Crystal  Space group  System  lab value  Theory  Remark  Result
ordered ZnS<sub>0.5</sub>Se<sub>0.5</sub>  No. 156  +2.25% uniaxial strain parallel to [0001]  -  GGA-PBEsol  -  calculated VBM–CBM gap 1.3 eV
Al<sub>4</sub>BP<sub>5</sub>  No. 160  -  -  r2SCAN+D3(BJ)-ATM  -  effective mass of electrons 0.22 m₀
indium bismuthide  No. 129  +0.8% isotropic strain within the (001) plane  -  rev-vdW-DF2  -  lowest q = 0 optical phonon frequency ν<sub>opt</sub> (minus sign if imaginary) 40.74 cm⁻¹
CaZnAsCl  R-3m  -  -  LDA  -  hole effective mass (harmonic mean over directions) 0.306 m₀; isotropic shear modulus μ (Hill approximation) 25.26 GPa; VRH Young's modulus 64.28 GPa; elastic stiffness c11 109.7 GPa; elastic stiffness c12 39.28 GPa
Ba2CdAl2O6  C2/m  -  -  r²SCAN  -  crystallographic density D<sub>x</sub> 5.159 g/cm³; average nearest-neighbor distance 1.935 Å; unit-cell parameter a 10.10 Å; length of lattice vector b 5.909 Å; c-axis lattice parameter 6.430 Å; lattice parameter β (conventional cell) 115.7 degrees
PbNbO<sub>3</sub>  No. 221  -  -  LDA (VWN)  -  calculated VBM–CBM gap 0.0 eV
Nb5Fe  P4/mmm  -  -  WC  doubtful  magnetic moment per atom 0.1 Bohr magnetons per atom
Tl<sub>2</sub>H<sub>2</sub>I<sub>3</sub>Br  No. 42  -1% isotropic strain within the (001) plane  -  GGA-PBEsol  -  E<sub>strain</sub> 0.592 meV atom⁻¹; average in-plane normal stress (+ tensile, − compressive) -0.316 GPa
bismuth scandate  No. 161  -  -  GGA-PBEsol  -  lowest q = 0 optical phonon frequency ν<sub>opt</sub> (minus sign if imaginary) 78.26 cm⁻¹; average κ<sub>L</sub> at 300 K 3.727 W m-1 K-1; in-plane (⊥ c) lattice thermal conductivity at 300 K 3.689 W m-1 K-1; isotopically pure lattice thermal conductivity κ<sub>pure</sub> at 300 K, averaged over x, y and z 3.727 W m-1 K-1
Pb<sub>2</sub>MgSnSe<sub>4</sub>  No. 10  -  -  r²SCAN  doubtful: the gap is so narrow that the bands may be crossed or inverted  calculated smallest direct gap 0.099 eV
ordered HfSb<sub>0.25</sub>As<sub>0.75</sub>Bi  No. 107  -  -  optB88-vdW  -  calculated VBM–CBM gap 0.0 eV
LaNiAs  No. 194  -  -  vdW-DF-cx  -  volume 20 Å³/atom
TiSi4TaC6  P3m1  +1.2% biaxial strain in the (10-10) plane  -  r²SCAN  doubtful  electrical resistivity at 300 K 181 μΩ-cm
Ca2SrZr2O7  I4/mmm  -  -  r2SCAN+D3(BJ)  -  volume 14 Å³/atom
In<sub>2</sub>Ga<sub>3</sub>Al<sub>2</sub>P<sub>7</sub>  No. 160  -  -  GGA-PBEsol  -  hole effective mass (harmonic mean over directions) 0.304 m₀; isotropic shear modulus μ (Hill approximation) 42.71 GPa; VRH Young's modulus 108.5 GPa; elastic stiffness c11 142.7 GPa; elastic stiffness c12 49.33 GPa
Ca2PF  Pmmn  +3% biaxial strain in the (001) plane, other dimensions held  -  r²SCAN  -  lowest q = 0 optical phonon frequency ν<sub>opt</sub> (minus sign if imaginary) 83.57 cm⁻¹
ScHf<sub>2</sub>Pt<sub>3</sub>  No. 123  -  -  AM05  -  volume 18 Å³/atom
ordered Sn<sub>0.25</sub>Ge<sub>0.75</sub>S<sub>2</sub>  No. 5  -  -  r²SCAN  -  average distance from Ge to its 4 nearest neighbors 2.227 Å; average distance from Sn to its 4 nearest neighbors 2.415 Å
SnO2  P3221  -  SnO2 (P42/mnm): band gap = 3.6 eV (bulk)  M06-HF  -  calculated smallest direct gap 10.51 eV
InAl3P2Sb2  P3m1  -  -  r²SCAN  -  effective mass of electrons 0.23 m₀
CoNiCuSn<sub>2</sub>  No. 156  +2% isotropic strain within the (11-20) plane  -  CHGNet 0.3.0 (machine-learned potential)  -  lowest q = 0 optical phonon frequency ν<sub>opt</sub> (minus sign if imaginary) 66.21 cm⁻¹
BaSeBr  No. 71  -4.5% uniaxial strain parallel to [010]  -  HSE  -  calculated smallest direct gap 2.706 eV
Cu<sub>2</sub>HfP<sub>2</sub>  No. 164  external pressure of 4 GPa  -  r²SCAN  without LO-TO splitting  highest-frequency Γ mode without LO–TO splitting 374 cm⁻¹
Ti2Pd2GeSi  R3m  -  -  PET-OMat-S (machine-learned potential)  -  volume 17 Å³/atom
Sc<sub>2</sub>Zr<sub>2</sub>CoNiZn<sub>2</sub>  No. 107  -  -  PET-OMat-S (machine-learned potential)  without LO-TO splitting  highest-frequency Γ mode without LO–TO splitting 242 cm⁻¹
MnFe<sub>2</sub>Ni  No. 123  external pressure of 2.5 GPa  -  HSE  -  magnetic moment per atom 2.7 Bohr magnetons per atom
NaH3N3C3O3Cl  R3m  -  -  PET-OMat-S (machine-learned potential)  -  volume 14 Å³/atom
Cd3PbSTe3  P3m1  -  -  BEEF-vdW  -  volume 37 Å³/atom
Ba<sub>2</sub>CaScSb<sub>2</sub>  No. 115  -  -  GGA-PBEsol  -  bulk modulus K 32 GPa
RuCu<sub>8</sub>  No. 139  -  -  r²SCAN  -  volume 12 Å³/atom
BiSb<sub>3</sub>Te<sub>4</sub>I<sub>4</sub>  No. 156  -  -  r2SCAN+D3(BJ)  -  volume 37 Å³/atom
CsRb<sub>2</sub>BiF<sub>6</sub>  No. 146  -  -  HSE  without LO-TO splitting  highest-frequency Γ mode without LO–TO splitting 424 cm⁻¹